{"compound": "bare, unpassivated (0001) surface of the α polymorph of Al2O3", "system": "Br atom (bonded to Ti) of intact adsorbed TiBr4, coverage 0.73 × 10¹⁴ cm⁻²", "method": "r2SCAN+rVV10", "remark": "partly dissociated, with a bond stretched by over 18%", "bond length Br-Ti [Å]": 2.46, "height above the adsorbate-free surface's top heavy atom [Å]": 2.7}